Computed values

r2SCAN+rVV10 run on rhombohedral InNiF6 (R-3, no. 148), substitutional Pb impurity at the In site (Pb_In), substitution level 1/4 finished: net spin magnetisation per cell = 11 μ_B, max. atomic spin moment ms = 2.212 μ_B
DFT-HSE06 run on tetragonal ordered Cd0.2Hg0.8Te (I-4, no. 82), substitutional Sb impurity at the Te site (Sb_Te) (next to 4 Hg), substitution level 1/15 (remark: doubtful) finished: net spin magnetisation per cell = 0.250 μ_B, max. atomic spin moment ms = 0.037 μ_B
DFT-r2SCAN run on orthorhombic Rb2AuBi (Cmcm, no. 63), substitutional Pt impurity at the Au site (Pt_Au), substitution level 1/8 finished: net spin magnetisation per cell = 1 μ_B, max. atomic spin moment ms = 0.274 μ_B
mTASK run on cubic magnesium monoxide (Fm-3m, no. 225), substitutional Au impurity at the Mg site (Au_Mg), substitution level 1/16 finished: net spin magnetisation per cell = 1.001 μ_B, max. atomic spin moment ms = 0.519 μ_B
r2SCAN+D4 run on Rb3AuI2 (I4/mmm), neutral H interstitial, 30-atom cell finished: net spin magnetisation per cell = 1 μ_B, max. atomic spin moment ms = 0.144 μ_B
DFT-PBEsol run on monoclinic LaAlSe3 (C2/m, no. 12), substitutional As impurity at the Se site (As_Se) (next to 2 Al), substitution level 1/18 finished: net spin magnetisation per cell = 1 μ_B, max. atomic spin moment ms = 0.264 μ_B
DFT-PBEsol run on tetragonal ordered Na0.5Li0.5BaH3 (P4/mmm, no. 123), neutral Ba antisite on the Li site (Ba_Li), periodic cell with 40 atoms (remark: doubtful: the moment doesn't fit the electron count, so bands are partly filled on this k-mesh) finished: net spin magnetisation per cell = 0.778 μ_B, max. atomic spin moment ms = 0.047 μ_B
r2SCAN+D3(BJ) run on rhombohedral Ga7P6Sb (R3m, no. 160), neutral Ga vacancy defect (Vac_Ga) (site 6 of 7), periodic cell with 42 atoms (remark: doubtful) finished: net spin magnetisation per cell = 1 μ_B, max. atomic spin moment ms = 0.126 μ_B
DFT-r2SCAN run on triclinic FeGe5N6O3 (P1, no. 1), middle dopant pair finished: net spin magnetisation per cell = 8 μ_B, max. atomic spin moment ms = 3.140 μ_B, pairwise interaction energy ΔE_int (positive = repulsive) = -0.029 eV
DFT-r2SCAN run on HfTi2O6 (Cm), neutral Ti vacancy (site 1 of 2), 36-atom cell finished: net spin magnetisation per cell = 4 μ_B, max. atomic spin moment ms = 0.772 μ_B
DFT-r2SCAN run on wolframite indium orthotantalate (P2/c, no. 13), substitutional Ge impurity at the Ta site (Ge_Ta), substitution level 1/4 finished: net spin magnetisation per cell = 1 μ_B, max. atomic spin moment ms = 0.339 μ_B
BEEF-vdW run on orthorhombic potassium sulfhydrate (Cmcm, no. 63), substitutional P impurity at the S site (P_S), substitution level 1/8 finished: net spin magnetisation per cell = 1.001 μ_B, max. atomic spin moment ms = 0.362 μ_B
r2SCAN+D3(BJ) run on monoclinic ZnTiSiO5 (Cc, no. 9), substitutional Al impurity at the Si site (Al_Si), substitution level 1/4 finished: net spin magnetisation per cell = 1 μ_B, max. atomic spin moment ms = 0.707 μ_B
WC run on triclinic Rb3GaF6 (P-1, no. 2), substitutional Co impurity at the Ga site (Co_Ga), substitution level 1/4 finished: net spin magnetisation per cell = 4 μ_B, max. atomic spin moment ms = 3.079 μ_B
r2SCAN+D3(BJ)-ATM run on triclinic Li3IrO4 (P-1, no. 2), substitutional K impurity at the Li site (K_Li) (site 1 of 2), substitution level 1/18 finished: net spin magnetisation per cell = 0.000 μ_B, max. atomic spin moment ms = 0.941 μ_B
DFT-PBEsol run on AgMnBr3 (C2/m), Hg substituting for Ag, 16.7% Hg finished: net spin magnetisation per cell = 29 μ_B, max. atomic spin moment ms = 4.446 μ_B